## NaNdPdO3 (C2/m)
DFT (r2SCAN) results
remark: 4f moments left out
magnetic moment: 0.00 μ_B/atom

## FeGaGe (Fmmm, orthorhombic)
DFT (r2SCAN) results
mass density: 7.52 g/cm^3
E_compound − E_competing phases: 111 meV per atom
E_coh: 3.76 eV per atom
density of states at the Fermi level: 0.36 per eV per atom

## Bi2Sc6Tc (P-62m, hexagonal)
DFT (r2SCAN) results
mass density: 6.21 g/cm^3
E_compound − E_competing phases: -46 meV per atom
E_coh: 4.44 eV per atom
density of states at the Fermi level: 0.47 per eV per atom

## ZnMn11O16 (C222)
r2SCAN+U results
calculated energy band gap: 1.40 eV

## (210)-oriented As4GeSe8 surface (F-43m, cubic)
r2SCAN+rVV10 results
γ_surf: 0.28 J m⁻²

## GeN4SnZn2 (Pmn21, orthorhombic)
HSE06 with spin-orbit coupling where it matters, over all directions results
electron band mass: 0.18 m_e

## (100)-oriented Bi2Ca2O5 surface (P-1, triclinic)
DFT (r2SCAN) results
γ_surf: 0.45 J m⁻²

## LaSc2Si4 (Immm), (110) surface
DFT (r2SCAN) results
γ_surf: 1.06 J m⁻²